Within r2SCAN+SOC, a neutral In monovacancy (site 1 of 2) in In2Ga3BAs6 (space group Pmm2) (24-atom supercell, elemental reference states) (remark: doubtful: it includes the strain energy of another functional's geometry) is found to have a defect formation energy of 2.79 eV. The neutral Ar interstitial in La2PtPdP2 (space group P-6m2) (24-atom supercell, elemental reference states) was studied in r²SCAN, where its defect formation energy equals 5.65 eV. Within PBEsol, a neutral Ge monovacancy (site 1 of 10) in Ge5Si2 (space group R3m) (Si-rich limit, 42-atom supercell) (remark: doubtful) is found to have a defect formation energy of 2.18 eV. A neutral Zn monovacancy in Mg3CdZn2O6 (space group C222) (48-atom supercell, elemental reference states) was studied in r²SCAN, where its defect formation energy equals 6.60 eV. The neutral O self-interstitial in Ac3O4I (space group P4/mmm) (32-atom supercell, elemental reference states) was studied in PBEsol, where its defect formation energy equals 0.14 eV. Within PET-OMAD-S (machine-learned potential), a neutral Sr monovacancy in SrAg2Al5 (space group Immm) (32-atom supercell, elemental reference states) is found to have a defect formation energy of 2.95 eV. A neutral Ga monovacancy (site 2 of 2) in InGa4N5 (space group Imm2) (30-atom supercell, elemental reference states) was studied in PET-OMat-S+D3(BJ) (machine-learned potential), where its defect formation energy equals 7.68 eV. A neutral Mg vacancy in MgIn2Se4 (space group P-42m) (28-atom cell, from the pure elements) was studied in PBEsol, where its defect formation energy equals 3.96 eV.